optB88-vdW gives the (010) facet of orthorhombic CN₂Nb₃ in Immm (4.4 Å slab) a work function of 3.5 eV.